Calculated properties

r2SCAN shifted to the HSE06 gap predicts that AuF8Pd2 (C2/m, #12) has a refractive index at 589 nm for light polarized almost perpendicular to the bc plane of 2.88, an index of refraction at 589 nm for light polarized 6° from the c-axis of 3.71 and an index of refraction at 589 nm for light polarized almost perpendicular to the ac-plane of 5.90. r2SCAN+rVV10 shifted to the HSE06 gap gives Cl4F2Rb2Zr (C2/m, #12) an index of refraction at 589 nm for light polarized 49° from the c-axis of 1.65, a refractive index at 589 nm for light polarized at 38° to a of 1.75 and a refractive index along the b axis at 589 nm of 1.76. r2SCAN+rVV10 shifted to the HSE06 gap gives C8H14B2F8N2 (P21/c) a refractive index along the b axis at 589 nm of 1.51, an index of refraction at 589 nm for light polarized 48° from the c-axis of 1.54 and a refractive index at 589 nm for light polarized at 17° to a of 1.63. r2SCAN shifted to the HSE06 gap with spin–orbit coupling predicts that LiPb2IO6 (C2/m) has an index of refraction at 589 nm for light polarized 59° from the c-axis of 2.31, a refractive index along the b axis at 589 nm of 2.31 and a refractive index at 589 nm for light polarized at 23° to a of 2.32. r2SCAN+rVV10 shifted to the HSE06 gap gives Nb(O2)F5 (Imm2) a real part of the refractive index for E ∥ a at 589 nm of 1.55, a refractive index along the b axis at 589 nm of 1.55 and an index of refraction along c at a wavelength of 589 nm of 1.54. r2SCAN shifted to the HSE06 gap gives Ag3(AsO4)2 (P21/c) an index of refraction at 589 nm for light polarized 22° from the c-axis of 4.07, a refractive index at 589 nm for light polarized at 45° to a of 3.54 and a refractive index along the b axis at 589 nm of 3.48. r2SCAN shifted to the HSE06 gap predicts that FeS5U2 (C2/c, #15) has a refractive index at 589 nm for light polarized at 39° to a of 3.69, a refractive index along the b axis at 589 nm of 3.70 and an index of refraction at 589 nm for light polarized 47° from the c-axis of 4.55. r2SCAN shifted to the HSE06 gap predicts that Na3O6Pu (P21/c, #14) has a refractive index along the b axis at 589 nm of 2.05, a refractive index at 589 nm nearly normal to the ab plane of 2.07 and a refractive index at 589 nm for light polarized at 10° to a of 2.23. r2SCAN+rVV10 shifted to the HSE06 gap predicts that Cs2H2Pd (I4/mmm, #139) has a n(E ⊥ c) at 589 nm of 3.13 and an index of refraction along c at a wavelength of 589 nm of 2.14. r2SCAN shifted to the HSE06 gap predicts that BaF6Pd2 (I4/mmm, #139) has a n(E ⊥ c) at 589 nm of 2.56 and an index of refraction along c at a wavelength of 589 nm of 1.73. r2SCAN+rVV10 shifted to the HSE06 gap gives C4H8AsOPS2 (P-1, #2) an index of refraction at 589 nm for light polarized 34° from the c-axis of 1.94, a refractive index at 589 nm for light polarized at 12° to a of 1.99 and a principal refractive index at 589 nm (51° from b) of 2.06. r2SCAN+rVV10 shifted to the HSE06 gap gives C15H16AlN3O (P-1, #2) a refractive index at 589 nm for light polarized at 20° to a of 1.57, an index of refraction at 589 nm for polarization perpendicular to the ac-plane of 1.98 and an index of refraction at 589 nm for light polarized 12° from the c-axis of 2.29. r2SCAN+U shifted to the HSE06 gap predicts that Ba3Fe2HfO8 (P-3m1, #164) has a n(E ⊥ c) at 589 nm of 1.97 and an index of refraction along c at a wavelength of 589 nm of 2.11. r2SCAN+rVV10 shifted to the HSE06 gap gives C6H2BrF3 (Pc, #7) a refractive index along the b axis at 589 nm of 1.60, a refractive index at 589 nm for light polarized at 29° to a of 1.78 and an index of refraction at 589 nm for light polarized 37° from the c-axis of 1.94. r2SCAN+rVV10 shifted to the HSE06 gap predicts that Cl6CuPt (C2/m, #12) has a refractive index at 589 nm for light polarized at 18° to a of 2.49, an index of refraction at 589 nm for light polarized 41° from the c-axis of 2.57 and a refractive index along the b axis at 589 nm of 2.84. r2SCAN+U shifted to the HSE06 gap predicts that CoO6SbSr2 (I4/mmm, #139) has a n(E ⊥ c) at 589 nm of 2.10 and an index of refraction along c at a wavelength of 589 nm of 2.38. r2SCAN+rVV10 shifted to the HSE06 gap gives Cs2Li2Te4Ti (C222, #21) a real part of the refractive index for E ∥ a at 589 nm of 2.69, a refractive index along the b axis at 589 nm of 2.60 and an index of refraction along c at a wavelength of 589 nm of 2.58. r2SCAN+rVV10 shifted to the HSE06 gap predicts that C3H5ClCu2N4S (C2/c, #15) has a refractive index along the b axis at 589 nm of 1.85, an index of refraction at 589 nm for light polarized 32° from the c-axis of 1.95 and a refractive index at 589 nm for light polarized at 45° to a of 2.00. r2SCAN+rVV10 shifted to the HSE06 gap gives RbLa2CuS4 (Cmcm) a real part of the refractive index for E ∥ a at 589 nm of 2.50, a refractive index along the b axis at 589 nm of 2.44 and an index of refraction along c at a wavelength of 589 nm of 2.61. r2SCAN+rVV10 shifted to the HSE06 gap predicts that SbSr2 (P4/nmm, #129) has a n(E ⊥ c) at 589 nm of 3.46 and an index of refraction along c at a wavelength of 589 nm of 3.42. r2SCAN shifted to the HSE06 gap gives GaLaOSe2 (Pca21, #29) a real part of the refractive index for E ∥ a at 589 nm of 2.56, a refractive index along the b axis at 589 nm of 2.77 and an index of refraction along c at a wavelength of 589 nm of 2.61. r2SCAN shifted to the HSE06 gap gives BaY4Si3O13 (P63) a n(E ⊥ c) at 589 nm of 1.84 and an index of refraction along c at a wavelength of 589 nm of 1.82. r2SCAN+rVV10 shifted to the HSE06 gap predicts that AlCa3P3 (P-1, #2) has a refractive index at 589 nm for light polarized at 39° to a of 2.88, an index of refraction at 589 nm for light polarized 44° from the c-axis of 3.01 and a principal refractive index at 589 nm (13° from b) of 3.08. r2SCAN+rVV10 shifted to the HSE06 gap predicts that AsCr2K2Se6 (C2/m, #12) has a refractive index at 589 nm normal to the ab plane of 2.77, a refractive index along the b axis at 589 nm of 3.74 and a real part of the refractive index for E ∥ a at 589 nm of 3.79. r2SCAN+U+rVV10 shifted to the HSE06 gap gives AgBr5Mn (P1, #1) a principal refractive index at 589 nm (33° from b) of 1.45, an index of refraction at 589 nm for light polarized 15° from the c-axis of 1.63 and a refractive index at 589 nm for light polarized at 46° to a of 2.42. r2SCAN+U shifted to the HSE06 gap predicts that BaCrO4Sr (P21/m, #11) has a refractive index along the b axis at 589 nm of 1.86, a refractive index at 589 nm for light polarized at 9° to a of 1.93 and a refractive index at 589 nm nearly normal to the ab plane of 1.94. r2SCAN+rVV10 shifted to the HSE06 gap gives C12H20N2O5 (P-1, #2) a refractive index at 589 nm for light polarized at 47° to a of 1.64, a principal refractive index at 589 nm (14° from b) of 1.73 and a refractive index at 589 nm for light polarized at 44° to a of 2.51. r2SCAN+U shifted to the HSE06 gap gives FeO4RhZn (Imma, #74) a real part of the refractive index for E ∥ a at 589 nm of 2.47, a refractive index along the b axis at 589 nm of 2.51 and an index of refraction along c at a wavelength of 589 nm of 2.46. r2SCAN+rVV10 shifted to the HSE06 gap gives CaCl6Tc (C2/m, #12) a RI (589 nm, ⊥ bc plane) of 1.90, a refractive index along the b axis at 589 nm of 1.90 and an index of refraction along c at a wavelength of 589 nm of 1.97. r2SCAN shifted to the HSE06 gap predicts that Ag4CaF6 (P1, #1) has an index of refraction at 589 nm for light polarized 32° from the c-axis of 1.82, a principal refractive index at 589 nm (39° from b) of 1.83 and a refractive index at 589 nm for light polarized at 24° to a of 1.84. r2SCAN+rVV10 shifted to the HSE06 gap gives CmAt3 (R-3, #148) a n(E ⊥ c) at 589 nm of 2.30 and an index of refraction along c at a wavelength of 589 nm of 2.26. r2SCAN+U+rVV10 shifted to the HSE06 gap predicts that NH4Co(HCO2)Cl2 (C2/c) has a refractive index at 589 nm for light polarized almost perpendicular to the bc plane of 1.65, a refractive index along the b axis at 589 nm of 1.66 and an index of refraction at 589 nm for light polarized 7° from the c-axis of 1.79.